DFT results

We ran vdW-DF on LiH [P63/mmc, no. 194] and found that its computed minimum direct band gap is 3.563 eV. We ran DFT (PBE) on GaAl6As7 [R3m, no. 160] and found that its lattice parameter along the a axis is 4.056 Å, its unit-cell parameter c is 69.50 Å, its theoretical density is 3.804 g cm⁻³, its mean nearest-neighbour distance is 2.482 Å, its minimum distance from As to its nearest neighbors is 2.480 Å and its d_max from As to its first coordination shell is 2.490 Å. When ZrTe2 [P-3m1] is calculated with PBE+D3(BJ) (remark: without LO-TO splitting), the ω_max(Γ) is 224 cm^-1. When Ti6AlSiC4 [P-6m2] (at 8 GPa) is calculated with r²SCAN+rVV10, the electronic density of states near the Fermi level (within about 0.4 eV) is 0.285 states/eV per atom. We ran DFT (PBEsol) on NiCrP [P-62m, no. 189] and found that its formation energy per atom is -0.4 eV per atom. When SbGaN2 [P3m1, no. 156] is calculated with GW (G0W0@LDA), the computed Eg is 0.6 eV. When theta-Al2O3 is calculated with HSE06@PBE, the computed minimum direct band gap is 6.567 eV. As measured, Al2O3 (α, R-3c) has a band gap of 8.8 eV (direct). We ran LAK on YGaO3 [R-3c, no. 167] and found that its hole conductivity effective mass (directional harmonic mean) is 1.348 m₀.